Computed values

| crystal | case | functional | remark | result |
|---|---|---|---|---|
| β-Si3N4(0001) functionalized with Si-H (6.0 nm⁻²) and NH (6.0 nm⁻²) | reaction N-H* + HfCp(NMe2)3 → N-Hf(C5H5)(NMe2)2* + HNMe2 (HfCp(NMe2)3 = (cyclopentadienyl)tris(dimethylamido)hafnium), 1.50 nm² cell, gas at 10 Pa | transition-state theory on r2SCAN+rVV10 | this method missed its lab check on sticking probabilities | log10 of the net turnover frequency in s⁻¹ at 150 °C, neglecting competing reactions -16.5; log10 of the net turnover frequency in s⁻¹ at 250 °C, neglecting competing reactions -14.4; log10 of the net turnover frequency in s⁻¹ at 350 °C, neglecting competing reactions -13.0; log10 of the net turnover frequency in s⁻¹ at 450 °C, neglecting competing reactions -11.9 |
| (2×1)-O/Mo(110) with 1/2 ML of O at 3-fold sites | reaction Ru(tmm)(CO)3 → RuC6H6O2* + CO* (Ru(tmm)(CO)3 = tricarbonyl(trimethylenemethane)ruthenium) at a full inhibitor layer of (dimethylamino)trimethylsilane (bound by SiMe3(NMe2) → SiC3H9* + C2H6N*; 1.1 per nm²), less one molecule per cell,, 1.82 nm² cell, gas at 10 Pa | transition-state theory on optB88-vdW//r2SCAN+rVV10 | not checked against measurements; from a constrained structure, not a true saddle; the product can fall back, so it assumes a further step that takes 1 s; with estimated vibrations | log10 of the net turnover frequency in s⁻¹ at 150 °C, neglecting competing reactions -8.8; log10 of the net turnover frequency in s⁻¹ at 250 °C, neglecting competing reactions -10.0; log10 of the net turnover frequency in s⁻¹ at 350 °C, neglecting competing reactions -10.9 |
| bare TiN(100) | reaction Mo(cht)(CO)3 → C10H7MoO3* + H* (by C-H scission, on the surface's metal atoms; Mo(cht)(CO)3 = tricarbonyl(cycloheptatriene)molybdenum) at a full inhibitor layer of bis(dimethylamino)dimethylsilane (bound by SiMe2(NMe2)2 → SiC4H12N* + C2H6N*; 1.1 per nm²), less one molecule per cell,, 1.78 nm² cell, gas at 10 Pa | transition-state theory on rev-vdW-DF2//r2SCAN+rVV10 | not checked against measurements; assumes that the H is carried off; with estimated vibrations | log10 of the net turnover frequency in s⁻¹ at 150 °C, neglecting competing reactions -3.3; log10 of the net turnover frequency in s⁻¹ at 250 °C, neglecting competing reactions -0.8; log10 of the net turnover frequency in s⁻¹ at 350 °C, neglecting competing reactions -1.1 |
| bare Cu(111) | reaction [C2F3O2]* + Ru(tmm)(CO)3 → [C2F3O2]Ru(tmm)(CO)2* + CO (Ru(tmm)(CO)3 = tricarbonyl(trimethylenemethane)ruthenium) at a full inhibitor layer of CF3COOH (bound by CF3COOH → C2O2F3* + ½ H2; 6.1 per nm²), 1.48 nm² cell, gas at 10 Pa | transition-state theory on optB88-vdW//r2SCAN+rVV10 | not checked against measurements; a higher saddle may lie on the way; a spectator ligand has slipped on or left its metal; with estimated vibrations | log10 of the net turnover frequency in s⁻¹ at 150 °C, neglecting competing reactions -25.9; log10 of the net turnover frequency in s⁻¹ at 250 °C, neglecting competing reactions -21.2; log10 of the net turnover frequency in s⁻¹ at 350 °C, neglecting competing reactions -17.9 |
| amorphous HfO2 surface with an OH density of 6.7 nm⁻² | reaction [C4H9S]* + GaMe3 → Me* + [C4H9S]GaMe2 (GaMe3 = trimethylgallium) at a full inhibitor layer of butanethiol (bound by BuSH + OH* → C4H9S* + H2O; 3.3 per nm²), 1.19 nm² cell, gas at 10 Pa | transition-state theory on ωB97M-V//r2SCAN+rVV10 | not checked against measurements; from a constrained structure, not a true saddle; one patch of a glass that a learned potential made; the products lie above the transition state; with estimated vibrations | log10 of the net turnover frequency in s⁻¹ at 150 °C, neglecting competing reactions -4.7; log10 of the net turnover frequency in s⁻¹ at 250 °C, neglecting competing reactions -4.3; log10 of the net turnover frequency in s⁻¹ at 350 °C, neglecting competing reactions -4.0 |
| pristine W(110) | reaction Hf(NMe2)4 → C8H23HfN4* + H* (by C-H scission; Hf(NMe2)4 = tetrakis(dimethylamido)hafnium) at a full inhibitor layer of phenylphosphonic acid (bound by PhPO3H2 → PC6H6O3* + ½ H2; 2.0 per nm²), 1.48 nm² cell, gas at 10 Pa | transition-state theory on r2SCAN+rVV10 | not checked against measurements; an unconfirmed saddle; assumes that the H is carried off; other bonds change too; the true top may be higher; with estimated vibrations | log10 of the net turnover frequency in s⁻¹ at 150 °C, neglecting competing reactions 4.1; log10 of the net turnover frequency in s⁻¹ at 250 °C, neglecting competing reactions 4.0; log10 of the net turnover frequency in s⁻¹ at 350 °C, neglecting competing reactions 3.0 |
| amorphous SiO2 surface with an OH density of 4.1 nm⁻² | reaction Mo(MeCp)(CO)2(NO) → Mo(MeCp)(CO)(NO)* + CO (Mo(MeCp)(CO)2(NO) = dicarbonyl(methylcyclopentadienyl)(nitrosyl)molybdenum) at a full inhibitor layer of acetic acid (bound by AcOH + OH* → C2H3O2* + H2O; 3.4 per nm²), less one molecule per cell,, 1.45 nm² cell, gas at 10 Pa | transition-state theory on optB88-vdW//r2SCAN+rVV10 | not checked against measurements; an unconfirmed saddle; one patch of a glass that a learned potential made; the slab has a lower form; with estimated vibrations | log10 of the net turnover frequency in s⁻¹ at 150 °C, neglecting competing reactions -12.0; log10 of the net turnover frequency in s⁻¹ at 250 °C, neglecting competing reactions -10.1; log10 of the net turnover frequency in s⁻¹ at 350 °C, neglecting competing reactions -8.8 |
| pristine Ru(0001) | reaction C3H8N* + H2O → NMe3 + OH* at a full inhibitor layer of trimethylamine (bound by NMe3 → C3H8N* + ½ H2; 3.2 per nm²), 1.57 nm² cell, gas at 10 Pa | transition-state theory on r2SCAN+rVV10 | this method missed its lab check on layers' densities and losses; includes a rearrangement of the surface; the loss may only thin the layer | log10 of the net turnover frequency in s⁻¹ at 150 °C, neglecting competing reactions -3.2; log10 of the net turnover frequency in s⁻¹ at 250 °C, neglecting competing reactions -2.3; log10 of the net turnover frequency in s⁻¹ at 350 °C, neglecting competing reactions -1.7; log10 of the net turnover frequency in s⁻¹ at 450 °C, neglecting competing reactions -1.2 |
| amorphous TiO2 with 4.1 OH per nm² | reaction HfCl4 → HfCl4* (between the inhibitors) at a full inhibitor layer of trimethoxy(propyl)silane (bound by Si(nPr)(OMe)3 + H* → SiC5H13O2* + CH4O; 2.0 per nm²), 1.46 nm² cell, gas at 10 Pa | transition-state theory on optB88-vdW//r2SCAN+rVV10 | not checked against measurements; from a constrained structure, not a true saddle; one patch of a glass that a learned potential made; the product can fall back, so it assumes a further step that takes 1 s; the top may be a constrained point on the way into the layer; with estimated vibrations | log10 of the net turnover frequency in s⁻¹ at 250 °C, neglecting competing reactions 3.6; log10 of the net turnover frequency in s⁻¹ at 350 °C, neglecting competing reactions 1.4 |
| pristine Co(0001) | reaction Ru(tmm)(CO)3 → Ru(tmm)(CO)2* + CO* (Ru(tmm)(CO)3 = tricarbonyl(trimethylenemethane)ruthenium) at a full inhibitor layer of trimethoxy(propyl)silane (bound by Si(nPr)(OMe)3 → SiC6H15O3* + ½ H2; 1.4 per nm²), 1.47 nm² cell, gas at 10 Pa | transition-state theory on r2SCAN+rVV10 | not checked against measurements; from a constrained structure, not a true saddle; the inhibitors move aside, over an unknown barrier; the product can fall back, so it assumes a further step that takes 1 s; with estimated vibrations | log10 of the net turnover frequency in s⁻¹ at 250 °C, neglecting competing reactions 4.1; log10 of the net turnover frequency in s⁻¹ at 350 °C, neglecting competing reactions 1.6 |
| amorphous MoO3 with 4.1 OH per nm² (a model of molybdenum's native oxide), carrying the product of Ru(dmbd)(CO)3 → Ru(dmbd)(CO)2* + CO | reaction Ru(dmbd)(CO)2* + H2 → Ru(dmbd)(CO)2(H2) (which leaves the surface), 1.46 nm² cell, gas at 10 Pa | transition-state theory on HSE06-D3(BJ)//r2SCAN+rVV10 | not checked against measurements; a lower path may exist; a spin crossing wasn't calculated; a structure isn't fully relaxed; its electronic state is in doubt; no saddle was found; one patch of a glass that a learned potential made; the precursor's own reaction is doubtful | log10 of the net turnover frequency in s⁻¹ at 150 °C, neglecting competing reactions -5.5; log10 of the net turnover frequency in s⁻¹ at 250 °C, neglecting competing reactions -3.0; log10 of the net turnover frequency in s⁻¹ at 350 °C, neglecting competing reactions -1.3; log10 of the net turnover frequency in s⁻¹ at 450 °C, neglecting competing reactions -0.2 |
| hydroxylated monoclinic ZrO2(-111), with 4.5 bridging OH per nm², carrying the product of O-H* + Ru(dmpd)2 → O-Ru(dmpd)* + Hdmpd | reaction Ru(dmpd)* + H2 → RuH(dmpd)* + H* (with that H on an atom that held the fragment), 1.33 nm² cell, gas at 10 Pa | transition-state theory on ωB97M-V//r2SCAN+rVV10 | not checked against measurements; includes a rearrangement of the surface; the precursor's own reaction is doubtful; the product can fall back, so it assumes a further step that takes 1 s | log10 of the net turnover frequency in s⁻¹ at 150 °C, neglecting competing reactions -5.3; log10 of the net turnover frequency in s⁻¹ at 250 °C, neglecting competing reactions -6.3; log10 of the net turnover frequency in s⁻¹ at 350 °C, neglecting competing reactions -7.0; log10 of the net turnover frequency in s⁻¹ at 450 °C, neglecting competing reactions -7.5 |
| wurtzite CoO(0001) with 5.7 bridging OH per nm² (a model of cobalt's native oxide) | reaction MoO2Cl2 → MoO2Cl* + Cl* at a full inhibitor layer of 3-hexyne (bound by hexyne + H* → C6H11*; 2.8 per nm²), 1.40 nm² cell, gas at 10 Pa | transition-state theory on rev-vdW-DF2//r2SCAN+rVV10 | not checked against measurements; from a constrained structure, not a true saddle; other bonds change too; the top may be a constrained point on the way into the layer; this method nearly closes the oxide's gap; with estimated vibrations | log10 of the net turnover frequency in s⁻¹ at 250 °C, neglecting competing reactions -10.6; log10 of the net turnover frequency in s⁻¹ at 400 °C, neglecting competing reactions -8.4; log10 of the net turnover frequency in s⁻¹ at 550 °C, neglecting competing reactions -7.8 |
| pristine Ir(111) | reaction C4H9S* → C4H9* + S* at a full inhibitor layer of butanethiol (bound by BuSH → C4H9S* + ½ H2; 5.7 per nm²), 1.59 nm² cell | transition-state theory on optB88-vdW//r2SCAN+rVV10 | r2SCAN+rVV10 missed its lab check on layers' densities and losses; the loss may only thin the layer; the product can fall back, so it assumes a further step that takes 1 s; the products may lie far above their lowest places; with estimated vibrations | log10 of the net turnover frequency in s⁻¹ at 150 °C, neglecting competing reactions -0.7; log10 of the net turnover frequency in s⁻¹ at 250 °C, neglecting competing reactions -0.6; log10 of the net turnover frequency in s⁻¹ at 350 °C, neglecting competing reactions -0.6; log10 of the net turnover frequency in s⁻¹ at 450 °C, neglecting competing reactions -0.6 |
| disordered RuO2 layer on Ru(0001), with 3.8 OH per nm² (a model of ruthenium's native oxide) | reaction Ru(EtCp)2 → C14H17Ru* + H* (by C-H scission; Ru(EtCp)2 = bis(ethylcyclopentadienyl)ruthenium) at a full inhibitor layer of acetylacetone (enol) (bound by Hacac + OH* → C5H7O2* + H2O; 2.5 per nm²), less one molecule per cell,, 1.57 nm² cell, gas at 10 Pa | transition-state theory on optB88-vdW//r2SCAN+rVV10 | not checked against measurements; its electronic state is in doubt; one patch of a glass that a learned potential made; the product can fall back, so it assumes a further step that takes 1 s; with estimated vibrations | log10 of the net turnover frequency in s⁻¹ at 150 °C, neglecting competing reactions -12.5; log10 of the net turnover frequency in s⁻¹ at 250 °C, neglecting competing reactions -10.6; log10 of the net turnover frequency in s⁻¹ at 350 °C, neglecting competing reactions -11.1 |